H2NaO4V (space group Pbcn) / r2SCAN meta-GGA / EST (electron): 1.54 eV / electron polaron level below the CBM: 2.74 eV / depth of the self-trapped electron level on V: 2.74 eV
BiCd2GaO6 (space group R3) / r2SCAN meta-GGA (remark: no self-trapped carrier was found) / EST (electron): 0.00 eV
AcKMo2O8 (space group I-4) / r2SCAN meta-GGA / EST (electron): 0.81 eV / electron polaron level below the CBM: 1.88 eV / depth of the self-trapped electron level on Mo: 1.88 eV
Ba3SrTa2O9 (space group P63/m) / r2SCAN meta-GGA / EST (electron): 0.79 eV / electron polaron level below the CBM: 2.02 eV / depth of the self-trapped electron level on Ta: 2.02 eV
Ag2LiO4V (space group Pmn21) / r2SCAN meta-GGA (remark: no self-trapped carrier was found) / EST (electron): 0.00 eV
potassium metavanadate (space group Pbcm) / r2SCAN meta-GGA / EST (electron): 0.69 eV / electron polaron level below the CBM: 1.67 eV / depth of the self-trapped electron level on V: 1.67 eV
mazorite (barium orthophosphate) / r2SCAN meta-GGA / EST (electron): 0.45 eV / electron polaron level below the CBM: 1.33 eV
CsHO4W (space group P21) / r2SCAN meta-GGA / EST (electron): 1.71 eV / electron polaron level below the CBM: 3.82 eV / depth of the self-trapped electron level on W: 3.82 eV
lithium tungsten oxide-I / r2SCAN meta-GGA / EST (electron): 1.08 eV / electron polaron level below the CBM: 2.41 eV / depth of the self-trapped electron level on W: 2.41 eV
brannerite-type zinc metavanadate / r2SCAN meta-GGA / EST (electron): 0.42 eV / electron polaron level below the CBM: 1.14 eV / activation energy for electron hopping: 0.13 eV
lithium titanyl phosphate (space group Aem2) / r2SCAN meta-GGA / EST (electron): 0.88 eV / electron polaron level below the CBM: 1.96 eV / depth of the self-trapped electron level on Ti: 1.96 eV
sodium molybdate (space group C2/m) / r2SCAN meta-GGA / EST (electron): 1.18 eV / electron polaron level below the CBM: 2.71 eV / depth of the self-trapped electron level on Mo: 2.71 eV